DFT results

an interstitial Ir impurity in hydrogenated silicon nitride dielectric (amorphous SiN:H, [H] = 20 at.%) (q = +2 e, Fermi level in mid-gap, arithmetic mean over the global-minimum sites of the cells) was studied in r²SCAN+rVV10 on r²SCAN geometries (remark: not checked against measurements; the glass is a bond-switching model; charge or spin leaves the guest in some cells; the glass settled further in some cells), where its incorporation energy with respect to bulk Ir equals 4.15 eV and its insertion energy relative to an isolated Ir atom equals -3.43 eV.